When interstitial silicon (Si_i) in 4H-silicon carbide in P6_3mc (net spin 0 μB at charge +4 and 1 μB at charge +3, in a metastable form at charge +3) is calculated with HISS (remark: one charge is never the lowest (negative U); an unsure charge correction; such values missed their lab check), the relaxation energy in charge state +4, from the equilibrium geometry of charge state +3 is 0.38 eV, the Huang–Rhys factor on the q = +4 potential energy surface, starting from the q = +3 structure is 4.9, the effective vibrational quantum ħΩ at charge +4 along the generalized coordinate Q between charge states +4 and +3 is 71 meV, the relaxation energy in charge state +3, from the equilibrium geometry of charge state +4 is 0.27 eV, the Huang–Rhys factor on the q = +3 potential energy surface, starting from the q = +4 structure is 3.8 and the effective vibrational quantum ħΩ at charge +3 along the generalized coordinate Q between charge states +4 and +3 is 59 meV. When the reaction Mn(PMe3)* + PMe3(g) → Mn(PMe3)2* at a top Mn atom (originally bonded to 5 Cl) on (10-14) surface of MnCl2 (1.58 nm² cell) is calculated with RPBE//r²SCAN+rVV10 (remark: not checked against measurements; a state may be metastable), the energy of reaction for ligand uptake is 0.28 eV.